DFT results

crystal, symmetry, functional, Fermi-surface variation of the superconducting energy gap Δ calculated with r2SCAN [%], "ξ_0 (clean limit, r2SCAN) [nm]", "λ_L (clean limit, r2SCAN) [nm]", electron–phonon coupling constant times mean square phonon energy in r2SCAN [meV²], ω_log (r2SCAN) [meV]
Sn3HgSbAs, P21/m, r2SCAN, 23, 118, 47, 92, 7.5
Ti2NbCN2, P-3m1, r2SCAN, 113, 45, 98, 942, 30.3